Computed values

[rev-vdW-DF2] reaction CO2* → CO* + O* on Si-terminated tetragonal MoSi2(112) precovered with 9.7 CO per nm², in-plane cell area 1.24 nm² (remark: this method missed its lab check on clean surfaces' barriers; the surface itself rearranges; the layer rearranges into a lower form than its reference; an adsorbed state may be short-lived; the layer has a lower arrangement that the search missed; the layer rearranges into a higher form than its reference, and a lower one may exist; may include a further rebuilding of the surface; the products may have a lower form, or attract; the top lies below the separated reactants or products): reverse activation energy relative to the separately adsorbed products = -0.02 eV
[optB88-vdW//rev-vdW-DF2] the reaction SiH3CH3* → SiH2CH3* + H* on Si-terminated PtSi(011) (axes b < a < c) precovered with 5.1 F per nm², 1.58 nm² cell (remark: the same calculation in rev-vdW-DF2 missed its lab check on clean surfaces' barriers): reverse activation energy relative to the separately adsorbed products = 0.36 eV
[rev-vdW-DF2] reaction SiH2I2* → SiHI2* + H* on Ni-terminated δ-Ni2Si(100) (axes b < a < c) precovered with 5.7 Cl per nm², in-plane cell area 1.05 nm² (remark: this method missed its lab check on clean surfaces' barriers): reverse activation energy relative to the separately adsorbed products = 0.76 eV, transition-state energy relative to the gas-phase reactant = -1.34 eV, ΔΔE_TS (covered − clean, each vs. gas phase) = 1.12 eV
[rev-vdW-DF2] reaction Cu(P(CH3)3)(acac)* → Cu(P(CH3)3)* + acac* on Al-terminated θ-CuAl2(001) precovered with 10.9 Al per nm², 1.83 nm² cell, acac: acetylacetonate (remark: this method missed its lab check on clean surfaces' barriers; the surface itself rearranges; the layer rearranges into a higher form than its reference, and a lower one may exist; the saddle has no imaginary mode on a rigid slab; an earlier saddle may be higher): reverse activation energy relative to the separately adsorbed products = 1.45 eV
[r²SCAN+rVV10//rev-vdW-DF2] reaction SiH2Cl2* → SiHCl2* + H* on Si-terminated IrSi(011) (axes b < a < c) precovered with 7.6 Si per nm², in-plane cell area 1.57 nm² (remark: the same calculation in rev-vdW-DF2 missed its lab check on clean surfaces' barriers; a pose with a barely broken bond is lower; an adsorbed state may be short-lived): reverse activation energy relative to the separately adsorbed products = 1.36 eV
[r²SCAN+rVV10//rev-vdW-DF2] SiH2I2* → SiHI2* + H* on Cl-precovered, Si-terminated NiSi2(111) (8.7 Cl/nm²), in-plane cell area 1.15 nm² (remark: the same calculation in rev-vdW-DF2 missed its lab check on clean surfaces' barriers; the surface itself rearranges; an adsorbed state may be short-lived; the layer rearranges into a higher form than its reference, and a lower one may exist): reverse activation energy relative to the separately adsorbed products = 1.16 eV
[rev-vdW-DF2] decomposition of surface-bound BH3 to surface-bound BH2 and H on Mo(321) with 10.8 coadsorbed F atoms per nm², in-plane cell area 1.11 nm² (remark: this method missed its lab check on clean surfaces' barriers): reverse activation energy relative to the separately adsorbed products = 0.27 eV, ΔΔE_TS (covered − clean, each vs. gas phase) = 1.42 eV
[r²SCAN+rVV10//rev-vdW-DF2] the reaction SiH2I2* → SiH2I* + I* on Si-terminated NbSi2(10-12) precovered with 3.9 N(CH3)2 per nm², 1.53 nm² cell (remark: the same calculation in rev-vdW-DF2 missed its lab check on clean surfaces' barriers; the layer rearranges into a higher form than its reference, and a lower one may exist; only an estimate, as no saddle converged): reverse activation energy relative to the separately adsorbed products = 1.83 eV